{"compound": "host Zn-O bond close to the interface of an amorphous HfO₂ film on amorphous InGaZn₄O₇", "system": "0.2 Å into the amorphous HfO2 from interface 1, total charge 0, reaction: Zn-O + H2 → Zn-H + H-O", "method": "HISS + transition-state theory with a kT/h prefactor", "remark": "one path at one site in one model; an end point may not be fully relaxed; not checked against measurements", "log10 of the reverse-reaction rate per second with zero-point vibrational energy correction, 125 °C": 0.8, "log10 of the reverse-reaction rate per second with zero-point vibrational energy correction, 400 °C": 6.0}
{"compound": "•Ge≡Ge3 defect near the Al₂O₃/Ge(001) interface", "system": "0.7 Å into the Ge from interface 1, the upper (001) face of Ge against Al2O3, total charge +1, reaction: among the atoms of Ge-H + H in a bond of the channel, a step that breaks Ge-Ge, Ge-H, Ge-O and Ge-H and forms Ge-Ge, Ge-O and O-H", "method": "HISS + transition-state theory with a kT/h prefactor", "remark": "one path at one site in one model; a more direct path may be much lower; an end point may not be fully relaxed; more than one step, with one saddle converged; the path dips below its end; not checked against measurements", "log10 of the reverse-reaction rate per second with zero-point vibrational energy correction, 125 °C": -10.5, "log10 of the reverse-reaction rate per second with zero-point vibrational energy correction, 400 °C": -0.7}
{"compound": "a Si dangling bond (backed by three O) near the interface of SiO2 on Si(001) (model 2)", "system": "2.6 Å into the amorphous SiO2 from interface 1, total charge 0, reaction: Si-H + H2O → Si-OH + H2", "method": "r²SCAN+rVV10 + transition-state theory with a kT/h prefactor", "remark": "one path at one site in one model; the products have a lower arrangement; not checked against measurements", "log10 of the reverse-reaction rate per second with zero-point vibrational energy correction, 125 °C": -20.6, "log10 of the reverse-reaction rate per second with zero-point vibrational energy correction, 400 °C": -6.7}
{"compound": "N3≡Ga• dangling bond near the Al₂O₃/Al₀.₂₅Ga₀.₇₅N(0001) interface", "system": "0.9 Å into the Al0.25Ga0.75N from interface 1, the Ga face, (0001), of Al0.25Ga0.75N against Al2O3, total charge 0, reaction: Ga• + H2O → Ga-OH + H", "method": "HSE06 + transition-state theory with a kT/h prefactor", "remark": "one path at one site in one model; the released atom ends up bonded, not free; not checked against measurements", "log10 of the reverse-reaction rate per second with zero-point vibrational energy correction, 125 °C": 7.5, "log10 of the reverse-reaction rate per second with zero-point vibrational energy correction, 400 °C": 9.9}
{"compound": "Si dangling bond back-bonded to two Si and one O near the HfO₂/Si(001) interface", "system": "0.4 Å into the Si from interface 1, the upper (001) face of Si against HfO2, total charge 0, reaction: Si• + H2O → Si-OH + H", "method": "HISS + transition-state theory with a kT/h prefactor", "remark": "one path at one site in one model; the released atom ends up bonded, not free; an end point may not be fully relaxed; more than one step, with one saddle converged; not checked against measurements", "log10 of the reverse-reaction rate per second with zero-point vibrational energy correction, 125 °C": 1.4, "log10 of the reverse-reaction rate per second with zero-point vibrational energy correction, 400 °C": 6.3}
{"compound": "an N dangling bond (backed by two Si) near the interface of nitrided SiO2 on Si0.75Ge0.25(110) strained to Si", "system": "0.3 Å into the amorphous SiO2 from interface 2, total charge +1, reaction: N-H → bare N + H in a nearby bond", "method": "HSE06 + transition-state theory with a kT/h prefactor", "remark": "one path at one site in one model; the atom ends bonded to another, not bare; the bonds that change differ from those named; a carrier stays in the bands, so the reacting atoms have another charge; not checked against measurements", "log10 of the reverse-reaction rate per second with zero-point vibrational energy correction, 125 °C": -17.8, "log10 of the reverse-reaction rate per second with zero-point vibrational energy correction, 400 °C": -5.0}
{"compound": "a Ga dangling bond (backed by two As and one O) near the interface of Al2O3 on Ga-terminated GaAs(001)", "system": "0.8 Å into the GaAs from interface 1, the upper cation-terminated (001) face of GaAs against Al2O3, total charge 0, reaction: Ga• + HF → Ga-F + H", "method": "LC-ωPBE + transition-state theory with a kT/h prefactor", "remark": "one path at one site in one model; the released atom ends up bonded, not free; an end point may not be fully relaxed; not checked against measurements", "log10 of the reverse-reaction rate per second with zero-point vibrational energy correction, 125 °C": -2.7, "log10 of the reverse-reaction rate per second with zero-point vibrational energy correction, 400 °C": 3.9}
{"compound": "an O vacancy near the interface of HfSiO4 on Si(001)", "system": "0.4 Å into the amorphous HfSiO4 from interface 1, the upper (001) face of Si against HfSiO4, total charge +1, reaction: H in the O vacancy → the vacancy + H on a nearby anion", "method": "HSE06 + transition-state theory with a kT/h prefactor", "remark": "one path at one site in one model; the products have a lower arrangement; not checked against measurements", "log10 of the reverse-reaction rate per second with zero-point vibrational energy correction, 125 °C": 9.5, "log10 of the reverse-reaction rate per second with zero-point vibrational energy correction, 400 °C": 11.1}
{"compound": "oxygen vacancy (V_O) close to the interface between amorphous Al₂O₃ and amorphous InGaZnO₄", "system": "2.4 Å into the amorphous InGaZnO4 from interface 1, total charge 0, reaction: the O vacancy + H2 → 2 H on its cations", "method": "r²SCAN + transition-state theory with a kT/h prefactor", "remark": "one path at one site in one model; the H2 is bound to the site; may include a change elsewhere in the stack; not checked against measurements", "log10 of the reverse-reaction rate per second with zero-point vibrational energy correction, 125 °C": -6.4, "log10 of the reverse-reaction rate per second with zero-point vibrational energy correction, 400 °C": 1.7}
{"compound": "an O vacancy near the interface of monoclinic HfO2(001) on amorphous SiO2", "system": "2.2 Å into the amorphous SiO2 from interface 1, total charge 0, reaction: among the atoms of Si-Si + a free H atom, a step that breaks Si-Si and Si-O and forms Si-H", "method": "r²SCAN + transition-state theory with a kT/h prefactor", "remark": "one path at one site in one model; a more direct path may be much lower; not checked against measurements", "log10 of the reverse-reaction rate per second with zero-point vibrational energy correction, 125 °C": -1.6, "log10 of the reverse-reaction rate per second with zero-point vibrational energy correction, 400 °C": 4.5}
{"compound": "oxygen vacancy (V_O) close to the interface between amorphous Al₂O₃ and amorphous InGa₃Zn₂O₈", "system": "1.1 Å into the amorphous InGa3Zn2O8 from interface 1, total charge +2, reaction: H in the O vacancy + H on a nearby anion → the vacancy + H2", "method": "HISS + transition-state theory with a kT/h prefactor", "remark": "one path at one site in one model; not checked against measurements", "log10 of the reverse-reaction rate per second with zero-point vibrational energy correction, 125 °C": 4.4, "log10 of the reverse-reaction rate per second with zero-point vibrational energy correction, 400 °C": 8.1}
{"compound": "interfacial Ge dangling bond (Si₂Ge back-bonds) at SiO₂ on unstrained Si₀.₂₅Ge₀.₇₅(001)", "system": "0.9 Å into the Si0.25Ge0.75 from interface 1, total charge 0, reaction: Ge-H → bare Ge + H in a nearby bond", "method": "RPBE + transition-state theory with a kT/h prefactor", "remark": "one path at one site in one model; the products have a lower arrangement; the same calculation in HSE06 missed its lab check", "log10 of the reverse-reaction rate per second with zero-point vibrational energy correction, 125 °C": 9.8, "log10 of the reverse-reaction rate per second with zero-point vibrational energy correction, 400 °C": 11.3}
{"compound": "an O vacancy near the interface of amorphous SiO2 on amorphous InGaZnO4 (model 2)", "system": "6.4 Å into the amorphous InGaZnO4 from interface 2, total charge 0, reaction: the O vacancy + H2 → 2 H on its cations", "method": "HISS + transition-state theory with a kT/h prefactor", "remark": "one path at one site in one model; an end point may not be fully relaxed; more than one step, with one saddle converged; not checked against measurements", "log10 of the reverse-reaction rate per second with zero-point vibrational energy correction, 125 °C": -0.4, "log10 of the reverse-reaction rate per second with zero-point vibrational energy correction, 400 °C": 5.2}
{"compound": "N(Si)2 dangling-bond defect near the interfaces of Si₃N₄ with the polar faces of Al₀.₂₅Ga₀.₇₅N", "system": "2.4 Å into the amorphous Si3N4 from interface 2, the N face, (000-1), of Al0.25Ga0.75N against Si3N4, total charge 0, reaction: N• + H2 → N-H + H", "method": "r²SCAN + transition-state theory with a kT/h prefactor", "remark": "one path at one site in one model; an end point may not be fully relaxed; the end differs between HSE06 and r2SCAN; not checked against measurements", "log10 of the reverse-reaction rate per second with zero-point vibrational energy correction, 125 °C": 4.3, "log10 of the reverse-reaction rate per second with zero-point vibrational energy correction, 400 °C": 8.0}
{"compound": "SiO₂/Si₀.₅Ge₀.₅(001) interface with the Si₀.₅Ge₀.₅ strained to Si", "system": "Si dangling bond (backed by two Si and one Ge, a centre of the Pb family) near the interface, 0.9 Å into the Si0.5Ge0.5 from interface 1, total charge +1, reaction: Si-H + H on an anion → bare Si + H2", "method": "r²SCAN + transition-state theory with a kT/h prefactor", "remark": "one path at one site in one model; a lower spin state wasn't relaxed; the same calculation in HSE06 missed its lab check", "log10 of the reverse-reaction rate per second with zero-point vibrational energy correction, 125 °C": 7.3, "log10 of the reverse-reaction rate per second with zero-point vibrational energy correction, 400 °C": 9.8}
{"compound": "near-interface N dangling bond back-bonded to two Ga and one Al for SiO₂ on polar Al₀.₂₅Ga₀.₇₅N faces", "system": "0.8 Å into the Al0.25Ga0.75N from interface 2, the N face, (000-1), of Al0.25Ga0.75N against SiO2, total charge 0, reaction: N• + H2 → N-H + H", "method": "HISS + transition-state theory with a kT/h prefactor", "remark": "one path at one site in one model; not checked against measurements", "log10 of the reverse-reaction rate per second with zero-point vibrational energy correction, 125 °C": 3.5, "log10 of the reverse-reaction rate per second with zero-point vibrational energy correction, 400 °C": 7.6}
{"compound": "•Si≡Si3 defect near the Si₂N₂O/Si(001) interface", "system": "1.0 Å into the Si from interface 2, total charge 0, reaction: Si• + H2 → Si-H + H", "method": "HISS + transition-state theory with a kT/h prefactor", "remark": "one path at one site in one model; the released atom ends up bonded, not free; an end point may not be fully relaxed; the path dips below its end; the same calculation in HSE06 missed its lab check", "log10 of the reverse-reaction rate per second with zero-point vibrational energy correction, 125 °C": 2.9, "log10 of the reverse-reaction rate per second with zero-point vibrational energy correction, 400 °C": 7.2}
{"compound": "near-interface Si dangling bond with three O neighbours in SiO₂ on the polar 4H-SiC surfaces", "system": "4.6 Å into the amorphous SiO2 from interface 1, the Si face, (0001), of 4H-SiC against SiO2, total charge 0, reaction: Si-H + HCl → Si-Cl + H2", "method": "r²SCAN + transition-state theory with a kT/h prefactor", "remark": "one path at one site in one model; the products have a lower arrangement; not checked against measurements", "log10 of the reverse-reaction rate per second with zero-point vibrational energy correction, 125 °C": -16.4, "log10 of the reverse-reaction rate per second with zero-point vibrational energy correction, 400 °C": -4.2}
{"compound": "normally bonded O atom near the interface of amorphous Al₂O₃ on bixbyite In₂O₃(001)", "system": "3.1 Å into the amorphous Al2O3 from interface 2, total charge +1, reaction: O-H → H on another O, sought towards the channel's middle", "method": "r²SCAN + transition-state theory with a kT/h prefactor", "remark": "one path at one site in one model; may include a change elsewhere in the stack; an end point may not be fully relaxed; the products have a lower arrangement; not checked against measurements", "log10 of the reverse-reaction rate per second with zero-point vibrational energy correction, 125 °C": 6.3, "log10 of the reverse-reaction rate per second with zero-point vibrational energy correction, 400 °C": 9.2}
{"compound": "As dangling bond, one As, one Ga and one In backbond, near the Al₂O₃/In₀.₅Ga₀.₅As(001) interface with As-terminated In₀.₅Ga₀.₅As", "system": "1.4 Å into the In0.5Ga0.5As from interface 2, the lower As-terminated (001) face of In0.5Ga0.5As against Al2O3, total charge 0, reaction: among the atoms of As• + HF, a step that breaks As-H and forms As-H", "method": "LC-ωPBE + transition-state theory with a kT/h prefactor", "remark": "one path at one site in one model; a more direct path may be much lower; the dangling bond's spin starts on another atom; more than one step, with one saddle converged; the products have a lower arrangement; not checked against measurements", "log10 of the reverse-reaction rate per second with zero-point vibrational energy correction, 125 °C": -22.2, "log10 of the reverse-reaction rate per second with zero-point vibrational energy correction, 400 °C": -7.6}
{"compound": "oxygen vacancy (V_O) close to the interface between amorphous ZrO₂ and amorphous SiO₂", "system": "0.3 Å into the amorphous ZrO2 from interface 1, total charge +2, reaction: H in the O vacancy + H on a nearby anion → the vacancy + H2", "method": "HISS + transition-state theory with a kT/h prefactor", "remark": "one path at one site in one model; not checked against measurements", "log10 of the reverse-reaction rate per second with zero-point vibrational energy correction, 125 °C": -8.9, "log10 of the reverse-reaction rate per second with zero-point vibrational energy correction, 400 °C": 0.2}
{"compound": "oxygen vacancy (V_O) close to the interface between amorphous Al₂O₃ and amorphous In₃GaZn₂O₈", "system": "2.6 Å into the amorphous In3GaZn2O8 from interface 1, total charge +1, reaction: H in the O vacancy → the vacancy + H on a nearby anion", "method": "r²SCAN + transition-state theory with a kT/h prefactor", "remark": "one path at one site in one model; an end point may not be fully relaxed; may include a change elsewhere in the stack; more than one step, with one saddle converged; the path dips below its end; the products have a lower arrangement; not checked against measurements", "log10 of the reverse-reaction rate per second with zero-point vibrational energy correction, 125 °C": 1.0, "log10 of the reverse-reaction rate per second with zero-point vibrational energy correction, 400 °C": 6.1}
{"compound": "an O vacancy near the interface of amorphous Al2O3 on amorphous SiO2", "system": "2.6 Å into the amorphous Al2O3 from interface 1, total charge +1, reaction: H in the O vacancy → the vacancy + H on a nearby anion", "method": "r²SCAN + transition-state theory with a kT/h prefactor", "remark": "one path at one site in one model; the products have a lower arrangement; not checked against measurements", "log10 of the reverse-reaction rate per second with zero-point vibrational energy correction, 125 °C": 8.8, "log10 of the reverse-reaction rate per second with zero-point vibrational energy correction, 400 °C": 10.7}
{"compound": "Si dangling bond (backed by three N) near the interface of SiO2 on Si3N4", "system": "2.0 Å into the amorphous Si3N4 from interface 1, total charge 0, reaction: Si-H → bare Si + H on a nearby anion", "method": "RPBE + transition-state theory with a kT/h prefactor", "remark": "one path at one site in one model; the products have a lower arrangement; not checked against measurements", "log10 of the reverse-reaction rate per second with zero-point vibrational energy correction, 125 °C": -1.8, "log10 of the reverse-reaction rate per second with zero-point vibrational energy correction, 400 °C": 4.5}